First-principles data

- SiH$_3$N(CH$_3$)$_2$* → SiH$_2$N(CH$_3$)$_2$* + H* on Mo(321): r2SCAN+rVV10//rev-vdW-DF2 (remark: the same calculation in rev-vdW-DF2 missed its lab check; it probably has a faster way to split) activation barrier from the adsorbed reactant 0.05 eV, energy of the transition state relative to the gas-phase reactant -3.29 eV
- reaction HiPr-amd* → iPr-amd* + H* on Co/Si-terminated CoSi(100), HiPr-amd: N,N'-diisopropylacetamidine, iPr-amd: N,N'-diisopropylacetamidinate: RPBE//rev-vdW-DF2 (remark: the reactant is unbound in this method, so this means little) activation barrier from the adsorbed reactant 0.41 eV